{"compound": "diamond (C)", "system": "As on a lattice site, charge 0, spin 1/2, about C3v symmetry, nucleus: C with 4 C at 1.53 to 1.55 Å, 4.38 Å from the atom with the most spin, mean of 3 alike", "method": "PBEsol on HSE06 geometries", "remark": "the cell is far too small for this state", "isotropic HFCC for ¹³C [MHz]": 37.3, "anisotropic ¹³C HFC A_aniso (A∥ = A_iso + 2A_aniso) [MHz]": 0.31, "Voronoi spin population of the atom [electrons]": 0.008}
{"compound": "gas-phase reaction NbI5 + HCOOH → Nb(HCOO)I4 + HI", "method": "ωB97M-V//ωB97X-D3(BJ)", "remark": "this method missed its lab check on transition metals' reaction enthalpies", "ΔH_rxn at 298 K [kJ/mol]": -17.4, "Gibbs free energy of reaction at 100 °C and 1 bar [kJ/mol]": -10.1, "Gibbs free energy of reaction at 200 °C and 1 bar [kJ/mol]": -8.6, "Gibbs free energy of reaction at 300 °C and 1 bar [kJ/mol]": -7.3, "Gibbs free energy of reaction at 400 °C and 1 bar [kJ/mol]": -6.3}
{"compound": "gas-phase reaction Sb(NEt2)3 → SbH(NEt2)2 + EtN=CHMe", "method": "ωB97M(2)//PBE0-D3(BJ)", "remark": "not checked against measurements", "enthalpy of reaction at 298 K [kJ/mol]": 90.7}
{"compound": "InGaZnO4 in a low-density amorphous state at 5.24 g/cm³", "system": "O atom (bonded to 2 In and 2 Zn; 3.76 Å from the defect) at interstitial H (charge +1; as a hydroxyl; nearest metals Zn at 2.5 Å, Zn at 2.6 Å, Zn at 2.6 Å, In at 2.7 Å and In at 3.2 Å)", "method": "LAK on r2SCAN geometries", "remark": "such values missed their lab check; a learned potential made the glass; includes a lasting rearrangement of the glass", "C_Q(¹⁷O) [MHz]": 2.43}
{"compound": "bare Ru(0001) surface", "system": "band of the rock of CH3 bonded to C (2 modes per cell) at the reacting site before the step Et* + H* → C2H6 (earlier: C2H6 dissociates at a bond to H), simulation cell of 1.0 nm²", "method": "DFT-PBEsol", "remark": "such values missed their lab check in r2SCAN+rVV10", "ω_harm (intensity-weighted mean) [1/cm]": 966}
{"compound": "amorphous Al2O3 on an amorphous InGaZn4O7 substrate", "system": "added F atom (bonded to 2 Al at 1.75 to 1.96 Å with an angle of 100°; 1.8 Å into the amorphous Al2O3 from the interface) at an O vacancy with added 2 F (charge 0; 0.9 Å into the amorphous Al2O3 from the interface) in a stack", "method": "HSE06 ΔSCF", "remark": "atoms' shifts narrowly missed their lab check; one small model of the interface", "F 1s binding energy relative to the valence band maximum of amorphous InGaZn4O7, calibrated to one measured peak [eV]": 683.32}
{"compound": "amorphous Ga-Zn oxide (Ga:Zn = 1:1)", "system": "Ga atom (bonded to 4 O; 3.21 Å from the defect) at an O vacancy holding one H (charge +1; as H on metal; the missing O was bonded to 1 Ga and 3 Zn; nearest metals Zn at 1.7 Å, Zn at 1.8 Å, Zn at 2.6 Å, Ga at 3.2 Å and Ga at 3.2 Å)", "method": "HSE06 on r2SCAN geometries", "remark": "such values missed their lab check; a learned potential made the glass; includes a lasting rearrangement of the glass", "⁷¹Ga NMR quadrupolar coupling parameter C_Q [MHz]": 20.0}
{"compound": "amorphous SiO2 with 4.1 OH per nm²", "system": "etch step (*O)2Si(OH)2 + HCl(g) → (*O)2SiCl(OH) + H2O(g) (HCl replacing OH), at a site where one Si atom starts bonded to O at 1.60, O at 1.63, O at 1.64, O at 1.64 Å, 1.45 nm² cell", "method": "r2SCAN+rVV10", "remark": "not checked against measurements; one patch of a glass that a learned potential made; one site of one small amorphous model; the surface is metastable, as it has a lower form", "adsorption energy before reaction (negative if bound) [eV]": -0.33, "energy change of reaction, separated reactants to products after desorption [eV]": 0.32, "final-state energy before desorption, relative to the separated reactants [eV]": 0.17, "desorption energy (E_des) of the gas-phase product [eV]": 0.15}
{"compound": "bixbyite In2O3", "space_group": "Ia-3", "system": "Zn–N defect pair (Zn_In–N_O), charge +1, C1 symmetry, local vibrational mode: the only one, mainly a stretch of O-N", "method": "PBEsol at r2SCAN's lattice", "remark": "its lab check passed, but had no case like this", "harmonic wavenumber ν̃ [1/cm]": 1003}
{"compound": "bcc Mo(110) / 4 atomic planes of CsCl-type RuAl(110) / bcc Mo(110) junction", "system": "from bottom to top, 4:2:4 cell coincidence, strain no more than 2.8%, close-packed rows aligned", "method": "DFT-r2SCAN", "remark": "an idealized interface", "interlayer distance from the underlying Mo to the RuAl [angstrom]": 2.20, "nearest-neighbour Mo–Al spacing (minimum) between the underlying Mo and the RuAl [angstrom]": 2.77, "nearest-neighbour Mo–Ru spacing (minimum) between the underlying Mo and the RuAl [angstrom]": 2.59}
{"compound": "Pca2₁ HfO2 with 6.25% Sc on cation sites, compensated by vacancies on 1.56% of O sites", "system": "(111) film, +1% epitaxial strain, one Hf30Sc2O63 SQS supercell", "method": "r2SCAN+rVV10", "mean atomic charge of Sc from Bader analysis [e]": 2.12, "mean atomic charge of Hf from Bader analysis [e]": 2.73, "mean atomic charge of O from Bader analysis [e]": -1.37}
{"compound": "gas-phase dissociation InMe(OMe)⁺ → In(OMe)⁺ + CH3", "method": "ωB97M-V//ωB97X-D3(BJ)", "remark": "not checked against measurements", "dissociation energy D_0 [eV]": 2.34}
{"compound": "gas-phase dissociative ionization e⁻ + CF3C≡CF → C3F3 + F⁺ + 2 e⁻", "system": "parent molecule: tetrafluoropropyne", "method": "r2SCAN-D4//ωB97X-D3(BJ)", "minimum energy thermochemically required for the reaction at 0 K [eV]": 22.12}
{"compound": "cubic GaAs", "system": "H–Cu defect pair (H_i–Cu_Ga), most stable configuration of each charge state", "method": "DFT-HSE06", "elastic dipole P at charge -1, Fermi level at the valence band maximum, with P_ij = P δ_ij (positive for expansion of the host) [eV]": 2.7}
{"compound": "amorphous mixed oxide of indium, gallium and zinc in the atomic proportions 3:1:2", "system": "Ga atom (bonded to 4 O at 1.82 to 1.90 Å), defect-free, melt-quenched sample 3", "method": "HSE06 on r2SCAN geometries", "remark": "such values missed their lab check; a learned potential made the glass", "⁷¹Ga NMR quadrupolar coupling parameter C_Q [MHz]": -9.7}
{"compound": "hydroxylated α-Al2O3(0001), with 15.3 bridging OH per nm²", "system": "band of the bend of OH bonded to two Al (the highest in wavenumber of 3 such; 8 modes per cell) at the reacting site before the step O-H* + MoOCl4 → O-MoOCl3* + HCl, 1.4 nm² cell", "method": "rev-vdW-DF2", "remark": "such values missed their lab check in r2SCAN+rVV10; less sure, as it couples to atoms that were held", "ω_harm (intensity-weighted mean) [1/cm]": 901}
{"compound": "Pca2₁ ZrO2 with 6.25% Gd on cation sites, compensated by vacancies on 1.56% of O sites", "system": "biaxially strained (0%) (111) film, single Zr30Gd2O63 SQS, coherent polarization reversal through the tetragonal structure", "method": "r2SCAN+rVV10", "remark": "not checked against measurements", "activation barrier for ferroelectric switching [meV per formula unit]": 28.5, "reaction energy of polarization switching, E_final − E_initial, without dopant rearrangement [meV per formula unit]": 15.8, "½ΔP on switching, c-axis component [μC/cm2]": 47.6, "out-of-plane component of the spontaneous polarization (P_s) [μC/cm2]": 27.7}
{"compound": "HfZrO4", "space_group": "P-1", "system": "Fe interstitial, ordered alloy", "method": "DD-RSH-CAM", "remark": "a lower state may be missing; this method missed its lab check on levels", "PL FWHM (300 K, electron capture, initial charge +3) [eV]": 0.87}
{"compound": "GaN", "space_group": "P63mc", "system": "ordered alloy with In on 1 of 6 Ga sites, wurtzite structure, neutral Ga5InN6 cell of symmetry P31m", "method": "DFT-PBEsol", "average lattice constant a (per host unit cell) [angstrom]": 3.244, "average lattice constant ⟨c⟩ in terms of the host cell [angstrom]": 5.269}
{"compound": "(0001) face of beta-Si3N4 bearing 6.0 NH2 and 6.0 NH species per square nanometre", "system": "C atom (in C7H9Ru; bonded to 3 H and C) of the adsorbed product of the step N-H* + Ru(EtCp)2 → N-Ru(EtCp)* + EtCpH, adsorption density 0.67 nm⁻²", "method": "HSE06 ΔSCF on r2SCAN+rVV10 geometries", "remark": "its lab check passed, but had no case like this; the product may have lower forms", "C 1s core-level binding energy (CLBE, from the surface's pre-adsorption vacuum level, aligned to one measured peak) [eV]": 289.08}
{"compound": "non-crystalline HfO2 confined between the (001) faces of two Ti3AlC electrodes", "system": "O atom (bonded to 1 Al at 1.85 Å and 3 Hf at 2.04 to 2.76 Å; 1.8 Å into the amorphous HfO2 from the electrode's outer plane) in a stack", "method": "r2SCAN ΔSCF", "remark": "atoms' shifts narrowly missed their lab check; one small model of the interface; the stack's own moments are left out; the shift's zero is unsure by a few tenths of an eV", "O 1s binding energy shift relative to the average in amorphous HfO2 at 3 to 5.5 Å from the metal [eV]": -0.60}
{"compound": "a-InZnO (In:Zn = 1:1)", "system": "In atom (bonded to 6 O; 3.93 Å from the defect) at an O vacancy holding one H (charge +1; as H on metal; the missing O was bonded to 3 In and 1 Zn; nearest metals Zn at 2.0 Å, In at 2.2 Å, In at 2.2 Å, In at 2.7 Å and Zn at 3.3 Å)", "method": "LAK on r2SCAN geometries", "remark": "such values missed their lab check, which had only other elements; a learned potential made the glass", "¹¹⁵In nuclear quadrupole coupling constant (C_Q) [MHz]": -173}
{"compound": "Sb-doped Si (Fd-3m, 3.9×10²⁰ cm⁻³, 0.781 at.% substitutional Sb)", "system": "periodic charge-neutral doping, pristine r2SCAN lattice constants, SOC not included", "method": "TASK on r2SCAN geometries", "remark": "the same calculation in HSE06 missed its lab check", "m*_opt (undoped host, rigid bands, same electron concentration) [m₀]": 0.318, "unscreened Drude plasma frequency of the pure host with equivalent rigid-band electron doping [eV]": 1.30}
{"compound": "aqueous half-reaction [Pt(OH)2(H2O)4]²⁺ + 2 H⁺ + 2 e⁻ ⇌ [Pt(H2O)4]²⁺ + 2 H2O", "method": "PBE0-D3(BJ)/SMD//B3LYP-D4 with 12 explicit outer waters", "remark": "the method's mean absolute error on like measurements is 0.19 V", "standard redox potential (vs. SHE) [V]": 1.02}